DFT results

Q: What does r2SCAN+rVV10 give for the band of the antisymmetric C-H stretch of CH3 bonded to N (the higher in wavenumber of 2 such; 6 modes per cell) at the reacting site after the step Ge-O-H* + Hf(NMe2)4 → Ge-O-Hf(NMe2)3* + HNMe2 (earlier: GeCl4 binds at O-H and loses Cl as HCl, then H2O replaces the grafted group's Cl with OH, releasing HCl (three times)) on hydroxylated α-cristobalite SiO$_2$(101) (single silanols, 4.9 OH/nm²) (1.6 nm² cell) (remark: not checked against measurements; the product may have lower forms)?
A: The IR intensity per cell from the dynamic dipole normal to the surface is 21 km/mol.

Q: What does r2SCAN+rVV10 give for a surface Hf atom (bonded to 6 O, and to N of the adsorbate; 1.7 Å below the adsorbate-free surface's top heavy atom) beside intact adsorbed NH on OH-terminated m-HfO$_2$($\bar{1}$11) (terminal OH: 2.3 nm⁻², bridging OH: 2.3 nm⁻²) (coverage 0.76 per nm²)?
A: The smallest bonded Hf–O distance is 2.00 Å, the maximum bond distance r$_{max}$(Hf–O) is 2.36 Å and the Hf–N(ads) bond length is 2.16 Å.

Task: estimate the harmonic transition-state theory on r2SCAN+rVV10//rev-vdW-DF2 result for dissociation of adsorbed AlHI into AlH* and I* on Al-terminated NiAl(100) (remark: the same calculation in rev-vdW-DF2 missed its lab check on barriers).
Answer: 200 °C forward rate constant, log10(k/s⁻¹) 10.1, 300 °C forward rate constant, log10(k/s⁻¹) 10.5, 400 °C forward rate constant, log10(k/s⁻¹) 10.7 and log₁₀(k_−1/s⁻¹), reverse step, per site with θ = 1 for each reacting adsorbate, T = 300 °C 5.8

Q: What does PBE0-D3(BJ) on r2SCAN+rVV10 geometries give for one triplet O2 molecule in non-crystalline ZrO$_2$ (at one cell's bottleneck, centred 1.53 Å from the nearest atom of the undisturbed glass, closest contact O to Zr 2.12 Å) (remark: not checked against measurements; a learned potential made the glass; bonds of the glass change; the search can miss sites where the gas takes an electron or reacts; for the intact gas, which may also react with the glass; the gas reacts beyond the saddle; a lower path may be missing; the gas is partly an ion, which semilocal DFT favours; some of the gas's spin passes to the glass)?
A: The activation energy for diffusion, from the most stable site to the top of the easiest path through the glass is 3.12 eV.

Task: estimate the HSE06 on r2SCAN geometries result for an O atom (bonded to 3 In and 1 Zn; 3.74 Å from the defect) at an O vacancy (charge 0; the missing O was bonded to 3 In and 1 Ga; nearest metals In at 1.7 Å, In at 2.3 Å, Ga at 2.5 Å, Ga at 2.8 Å and In at 2.8 Å) in amorphous In-Ga-Zn oxide (In:Ga:Zn = 2:3:1) (remark: such values missed their lab check; a learned potential made the glass).
Answer: ¹⁷O QCC (C_Q) 1.62 MHz

Q: What does PBEsol + Landauer transport give for Mn in place of Ti at the (101) twin boundary in C54-phase TiSi$_2$ (1.24 solute atoms per nm², with a the shortest axis and c the longest) (remark: the same calculation in r2SCAN missed its lab check on pure metals' clean boundaries; what a magnetic solute adds depends strongly on the functional; the functionals differ on the solute's moment; may not be converged; its magnetic state is unsure)?
A: The increase in resistance-area product over the clean boundary is 0.524 fΩ m², the resistance–area product (RA) is 1.49 fΩ m², the mean electron reflectivity is 49.0 % and the conductance per area from the Landauer formula is 0.3280 ×10¹⁵ S/m².

Task: estimate the r2SCAN + harmonic transition-state theory result for a regular Si–O bond near the SiO$_2$/Si$_{0.75}$Ge$_{0.25}$(001) interface, with the Si$_{0.75}$Ge$_{0.25}$ strained to Si (0.8 Å into the amorphous SiO2 from interface 1, total charge 0, reaction: Si-O + NH3 → Si-NH2 + H-O) (remark: one path at one site in one model; may include a change elsewhere in the stack; only H's modes are counted, with one too many at the saddle; no tunnelling; not checked against measurements).
Answer: forward kinetic isotope effect, k$_H$/k$_D$, at 125 °C 2.8, forward kinetic isotope effect, k$_H$/k$_D$, at 400 °C 1.7, H/D KIE for the reverse step at 125 °C 1.9 and H/D KIE for the reverse step at 400 °C 1.4

Q: What does HSE06+D3(BJ) give for interstitial O near the interface of amorphous HfO2 on monolayer MoS2 (0.0 Å into the monolayer MoS2 from interface 2, bonded to 1 Hf + 1 S at charge 0, bonded to 1 Hf + 1 S at charge -2) (remark: one site in one model; includes a wider rearrangement of the stack; not converged with the cell's size; this method missed its lab check)?
A: The effective correlation energy U for defect charge q = -1 is -0.09 eV.